amorphous Ga-Zn oxide (Ga:Zn = 1:1), Ga atom (bonded to 4 O; to 5 O without the defect; 2.40 Å from the defect) at an O vacancy (charge 0; the missing O was bonded to 3 Ga; nearest metals Ga at 1.6 Å, Ga at 1.7 Å, Ga at 2.4 Å, Zn at 3.0 Å and Zn at 3.4 Å) by LAK on r2SCAN geometries (remark: such values missed their lab check; a learned potential made the glass) → C_Q(⁷¹Ga) 39.1 MHz
InGaZnO4 in P2/m, Sn on Ga's site next to a vacancy of Zn, with its cations ordered, net spin 1 μB at charge +2 and 0 μB at charge +1 by HSE (remark: one charge is never the lowest (negative U); the carrier changes its orbital on the way; such barriers missed their lab check, and real ones can be far lower) → height of the crossing point above the initial-state minimum in the configuration coordinate diagram, electron capture at q = +2 0.03 eV, nonradiative electron capture barrier in the Marcus approximation, charge state +2 before capture 0.05 eV, Marcus activation energy for hole capture by the defect in charge state +1 0.03 eV
hydroxylated (-111) facet of m-HfO2 bearing 2.3 terminal and 2.3 bridging OH groups plus 2.3 adsorbed H2O per nm², surface O atom (bonded to H and Hf, and to Hf of the adsorbate; accepting an H bond from O; level with the adsorbate-free surface's top heavy atom) beside intact adsorbed HfCl4, coverage = 0.76/nm2 by PBEsol ΔSCF on r2SCAN+rVV10 geometries (remark: its lab check passed, but had no case like this; a bond of the surface opens) → O 1s core-level binding energy (CLBE, from the surface's pre-adsorption vacuum level, aligned to one measured peak) 536.82 eV, oxygen 1s core-electron binding energy shift (ΔCEBE) from the same level in the substrate 1.93 eV
an α-In2Se3-type monolayer of GaInSe2Te (Se-Ga-Te-In-Se from the bottom), the polar form is the one with its fourfold metal below, in a form with sixfold metals and the middle anion centred (AbCaB), on the polar form's lattice by DFT-LDA (remark: not checked against measurements; rough, as the gap is nearly or fully closed; the gap closes away from the polar form, so it's sensitive to the k-mesh) → ΔE relative to the polar phase 125.66 meV per 5-atom cell
m-ZrO2, Ti_{Zr}–La_{Zr} pair, charge 0, spin 1/2, about C1 symmetry, nucleus: O with 3 Zr at 2.06 to 2.14 Å, 2.68 Å from the atom with the most spin by DD-PBE0 on HSE06 geometries (remark: a lower, rearranged state exists; the sign means little, as η is near 1) → ¹⁷O quadrupole coupling constant -0.52 MHz
atomic Cr on a single ZrS2 sheet (1T polytype, isolated adatom) by HSE06+D3(BJ)//r2SCAN+rVV10 (remark: the same calculation in r2SCAN+rVV10 missed its lab check on metal adatoms; the program warned about an electronic state; may depend on the cell and k-mesh) → adsorption energy relative to the free atom (negative = bound) -2.648 eV
zircon (ZrSiO4), Y_{Zr}–La_{Zr} pair, charge 0, spin 1, about C1 symmetry, nucleus: O with 1 Si at 1.65 Å and 2 Zr at 2.18 to 2.30 Å, 2.27 Å from the atom with the most spin by DD-PBE0 on HSE06 geometries (remark: the defect's images may have set the spin's place) → isotropic part of the ¹⁷O hyperfine tensor -25.5 MHz, ¹⁷O anisotropic hfi parameter (A∥ − a)/2 -25.4 MHz, ¹⁷O quadrupole coupling constant 3.69 MHz, Voronoi spin population of the atom 0.303 electrons
WSe2, W primary knock-on atom (PKA), 2H, bonded to 6 Se, 150-atom periodic cell, 0 K, lattice optimised with r2SCAN+rVV10, four-index PKA direction [1 -0.71 -0.29 -0.73], 24° from the closest bond, path 1.0 Å from the Se atom lying 2.3 Å ahead, ER = 27.1 eV (single run) by r2SCAN molecular dynamics → potential energy relative to the perfect crystal at 95.34 fs 19.72 eV, potential energy relative to the perfect crystal at 140.98 fs 20.00 eV, potential energy relative to the perfect crystal at 209.9 fs 18.20 eV, potential energy relative to the perfect crystal at 317.77 fs 17.79 eV, potential energy relative to the perfect crystal at 469.7 fs 16.15 eV, potential energy relative to the perfect crystal at 709.7 fs 15.38 eV
amorphous GaZnO_x (Ga/Zn = 5/1), Ga atom (bonded to 4 O; 3.99 Å from the defect) at an O vacancy with one H 2.0 Å away (charge -1; as H on metal; the missing O was bonded to 3 Ga; the metals nearest to the vacant site are Ga at 1.2 Å, Ga at 1.5 Å, Ga at 2.9 Å, Ga at 3.3 Å and Ga at 3.5 Å) by HSE06 on r2SCAN geometries (remark: such values missed their lab check; a learned potential made the glass; metals trap two of the electrons; includes a lasting rearrangement of the glass) → C_Q(⁷¹Ga) 17.5 MHz
theta-Al2O3, Si_{Al}–Hf_{Al} pair, charge +1, spin 1/2, on the Al site with 4 O at a mean 1.77 Å and the Al site with 6 O at a mean 1.93 Å, about Cs symmetry, nucleus: O with 2 Al at 1.76 to 1.81 Å and 1 Hf at 2.04 Å, 2.04 Å from the atom with the most spin, mean of 2 alike by HSE (remark: this charge is never the stable one) → oxygen-17 hyperfine interaction tensor eigenvalue closest to zero -19.0 MHz, ¹⁷O A-tensor eigenvalue of intermediate magnitude -19.4 MHz, ¹⁷O principal hyperfine coupling constant (largest in magnitude) -43.9 MHz, core spin-polarisation contribution to A_iso(¹⁷O) 4.57 MHz
Cu(111)/double-layer graphene coincidence interface containing W, solute coverage of one atom per 0.66 nm², surface unit cells matched 12:13, relative rotation 16.1°, -1.5% and -1.5% strain on graphene by r2SCAN+rVV10 (remark: not checked against measurements; an idealized interface, with no sites tried inside the graphene) → surface segregation energy, substitutional solute in bulk Cu to the Cu fracture surface, negative if bound 0.02 eV
homogeneous gas-phase protolytic reaction between TiFI3 and HF producing TiF2I2 and HI by ωB97X-D3(BJ) → molar activation entropy from infinitely separated reactants along the singlet reaction path at 1 bar and 298 K -130.3 J/(mol K), ZPE(TS) − ΣZPE(isolated reactants) for the singlet path -7.3 kJ/mol
the third transition state in the aqueous cleavage of the Si-O bond of SiF3-OGa(OH)2(H2O) (a cluster model of a silicate of Ga) by F⁻, 3 further explicit waters, etchant at 1 mol/L, associative path; at this point: Si-O forms by ωB97M-V/SMD//B3LYP-D4 → Si–O(leaving group) Wiberg bond index 0.58, IAO partial charge of the central Si 2.05 e, IAO partial charge of the leaving oxygen atom -0.84 e, Wiberg bond index of the forming Si–O bond 0.06
regular Ge-Si bond near the interface of SiO2 on Ge(001), a-SiO2 side, 0.2 Å from interface 2, local coordination 2 Ge + 1 O + 1 Si by HSE (remark: one site in one model; one charge is only metastable; a lower state of another sort isn't counted; includes a wider rearrangement of the stack; the defect moves or rebonds away from this site; this method missed its lab check) → trap energy ET − EV for the +1/0 transition, referenced to the Ge valence band -0.23 eV, distance of the (+1/0) trap level below EC of Ge 0.90 eV, thermodynamic transition level ε(+1/0) relative to the valence band maximum of amorphous SiO2 3.53 eV, (+1/0) charge transition level below the CBM of amorphous SiO2 3.94 eV
amorphous In-Ga oxide (In:Ga = 2:1), Ga atom (bonded to 4 O; 2.85 Å from the defect) at interstitial H (charge +1; as a hydroxyl; nearest metals Ga at 2.4 Å, In at 2.6 Å, Ga at 2.8 Å, Ga at 2.9 Å and In at 3.0 Å) by r²SCAN (remark: such values missed their lab check; a learned potential made the glass) → C_Q(⁷¹Ga) -17.2 MHz, EFG tensor asymmetry 0.49
beta-Si3N4 in P63/m, Tc on Si's site, charge +1, spin 1, about Cs symmetry, nucleus: Tc with 4 N at 1.83 to 1.92 Å, part of the defect and with the most spin by DD-PBE0 on HSE06 geometries (remark: transition-metal guests' couplings missed their lab check; the orbital term is left out, and may be large) → A_iso(⁹⁹Tc) -286 MHz, ⁹⁹Tc dipolar hyperfine constant b (A∥ = a + 2b) 37.6 MHz
entrance-channel complex of the gas-phase abstraction Zr(N(CH3)2)4 + OH ⟶ Zr(CH3NCH2)(N(CH3)2)3 + H2O, S = 1/2 by ωB97X-D3(BJ) → S − S(separated reactants) at 298 K and 1 bar -136.2 J/(mol K), d(Zr–O) of the additional bond between the reactants 2.01 Å, Zr-O Mayer bond order (extra bond between the reactants) 0.98, net Hirshfeld charge on the first reactant moiety 0.26 e, net unpaired spin population on the atoms from the first reactant 1.00
shorted Hf0.5Zr0.5O2-based FeCAP (Pca21 phase, (111) orientation) with Rh(111) electrodes, 6 cation planes thick, ordered alloy, fcc Rh strained to fit the film, abrupt single-domain model, polarization counted from cubic fluorite, polarized from bottom to top, with one O vacancy just under cation plane 2 from the bottom (by its place in the cubic fluorite), on a site that is fourfold in the bulk, one per 45 Å², neutral cell by r2SCAN+rVV10 (remark: not checked against measurements; the defect may be spread over several sites) → electrons transferred from defect to bottom-electrode atoms (Bader) 0.77, defect-induced change in total Bader electron population of the top electrode's host atoms 0.04
RhAl in Pm-3m, P trapped at a vacancy of Rh by r2SCAN+rVV10 on rescaled r2SCAN geometries (remark: not checked against measurements; the small cell strains the interstitial, raising its energy) → log10 of the vacancy-to-host-atom ratio at which half of the phosphorus is trapped at 100 °C -57.0, log10 of the vacancy-to-host-atom ratio at which half of the phosphorus is trapped at 400 °C -31.7, log10 of the vacancy-to-host-atom ratio at which half of the phosphorus is trapped at 800 °C -20.0
cubic Y2O3, Mn_{i} center by DD-RSH-CAM → r_min(Mn–O), charge state q = +4 1.91 Å, r_min(Mn–O), charge state q = +3 1.93 Å, r_min(Mn–O), charge state q = +2 1.96 Å, r_min(Mn–O), charge state q = +1 1.95 Å, r_min(Mn–O), charge state q = 0 1.93 Å, r_min(Mn–O), charge state q = -1 1.85 Å
thermal ALD of Ti5Si3 on Si/Ti-terminated Ti5Si3(0001) from Ti(N(CH3)2)2Cl2, then SiH3Cl, doses: 10 Pa for 2 s then 100 Pa for 10 s, with 5 s purges by a mean-field microkinetic model on RPBE//rev-vdW-DF2 (worse than guessing on published processes) (remark: this model missed its lab check; growth from the precursor alone may be false; the model has no sink for the precursor's carbon, so any that stays limits growth; no growth of Ti5Si3; that may be false, as this functional puts deposition too far uphill; the cycles swing, perhaps falsely, and their mean is taken) → net number of Si atoms deposited per unit area per cycle at 200 °C 0.076 atoms/nm², net number of Ti atoms deposited per unit area per cycle at 200 °C 0.038 atoms/nm²
4H-SiC(0001), with one H on each top Si atom, after replacing 12.2 H per nm² by Cl, 0.98 nm² cell by r2SCAN+rVV10 (remark: a rebuilt layer, which a real surface needn't reach; on the hexagonally stacked one of this polytype's two terraces; this method missed its lab check on level shifts) → Ev of the slab's upper half relative to E_vac -6.38 eV, CBM of the slab's upper half vs. vacuum -4.38 eV
AlGa3P4 in P-43m, C_{Ga} center, ordered phase of the alloy by DD-RSH-CAM → r_min(C–P), charge state q = +1 1.97 Å, magnitude of the C displacement from its lattice site for defect charge +1 0.02 Å, r_min(C–P), charge state q = -1 1.82 Å, magnitude of the C displacement from its lattice site for defect charge -1 0.80 Å
Al3Ru2 in I4/mmm, Mo diffusing by the vacancy mechanism, occupying the Al lattice site, associated with a missing Al atom by PBEsol on r2SCAN geometries (remark: not checked against measurements; activation energies built on it missed their lab check) → migration barrier within the (001) plane 1.03 eV, upper limit on the migration energy for diffusion in all three dimensions 3.84 eV, highest transition-state energy among the impurity hops, referenced to the ground-state impurity–vacancy complex 1.03 eV
MgO, v_{Mg}–F_{O} pair, charge 0, spin 1/2, about C4v symmetry, nucleus: Mg with 6 O at 2.04 to 2.15 Å, 2.15 Å from the atom with the most spin, mean of 4 alike by r2SCAN on HSE06 geometries (remark: HSE06, which gave the structure, may spread the hole too far; the isotropic part lacks core polarization) → ²⁵Mg Fermi contact term a_iso 2.03 MHz, b(²⁵Mg) = (A∥ − a)/2 -0.14 MHz
the reaction Si3H8* + Br* → SiH3SiH2SiH2* + HBr* on Si-terminated tetragonal MoSi2(112) precovered with 6.5 Br per nm², 1.24 nm² cell by optB88-vdW//rev-vdW-DF2 (remark: the same calculation in rev-vdW-DF2 missed its lab check on clean surfaces' barriers; the surface itself rearranges; the layer rearranges into a higher form than its reference, and a lower one may exist; the layer has a lower arrangement that the search missed; the barrier may be too high, as the path starts above the reactants' lowest state) → reverse activation energy relative to the separately adsorbed products 1.50 eV
the aqueous cleavage of the Si-H bond of Si(OH)-H on an edge of a ten-atom cage cut from silicon and capped with H, as on a (100) face (a cluster model of silicon) by water (helped by NH3), 3 further explicit waters, etchant at 1 mol/L, associative path by ωB97M-V/SMD//B3LYP-D4 (remark: this method missed its lab check; rough, as its top isn't a saddle) → Gibbs free energy of activation ΔG‡ at 25 °C for the greatest climb from the reactants or any previously reached minimum 74.1 kJ/mol, log10 of the reaction rate per bond in 1/s from the Eyring equation at 25 °C with 1 M etchant -0.2, log k2 (Eyring, per bond, k2 in M⁻¹ s⁻¹, 25 °C, infinite dilution) -0.2
Si dangling bond (backed by two N and one O) with Al in place of the Si near the interface of SiO2 on Si3N4, distance from interface 2 into the amorphous Si3N4: 0.7 Å by HSE (remark: one site in one model; this method missed its lab check) → isotropic 27Al hyperfine parameter at the most spin-polarized atom in charge state -1 1255.5 MHz
NH2/H-terminated GaN(10-10) (one NH2 on each top-layer Ga, one H on each top-layer N), surface N atom (bonded to 2 H, and to C of the adsorbate; accepting an H bond from N, donating an H bond to N; 0.9 Å above the adsorbate-free surface's top heavy atom) beside reacted CO (turned into CH2NO (with NH2 from the slab, on Ga)), coverage = 1.01/nm2 by r2SCAN+rVV10 (remark: other products may be lower) → minimum bond distance r_min(N–H) 1.02 Å, longest N–H bond length 1.03 Å, bond length between surface N and adsorbate C 1.37 Å, hydrogen-bond distance to the H of the donor N–H group 2.39 Å, donated H-bond length (H···N) 2.01 Å
Al(111) (clean surface), ordered monolayer of the alkyne C14H26 (R-C≡CH → RCC* + ½ H2, R = dodecyl) by optB88-vdW on rev-vdW-DF2 geometries (remark: this kind of calculation missed its lab check) → molecular areal density of lowest energy per molecule (candidates 3.63, 4.15 and 4.84) 3.63 molecules/nm²
hexagonal La2O3 in P-3m1, O_{i}–Zr_{La} pair, charge 0, spin 1/2, about Cs symmetry, nucleus: Zr with 5 O at 2.01 to 2.13 Å, part of the defect, 3.33 Å from the atom with the most spin by HSE (remark: this charge is never the stable one) → ⁹¹Zr quadrupole coupling constant CQ 56.4 MHz, asymmetry parameter of the electric-field-gradient (EFG) tensor 0.15, Voronoi spin population of the atom 0.000 electrons, p contribution to the site's PAW-sphere spin magnetisation 0.001 electrons, d-orbital spin population in the atom's PAW sphere -0.003 electrons
a free-standing (101) film of 8 cation layers cut from non-polar orthorhombic (Pbcn) Hf0.5Zr0.5O2, indexed on a 4.9 × 5.7 × 5.2 Å cell, Hf and Zr in alternate planes, bare by r2SCAN on r2SCAN+rVV10 geometries (remark: not checked against measurements; it may have no barrier to the lower form; only metastable) → abs. face-to-face vacuum-level offset 0.06 eV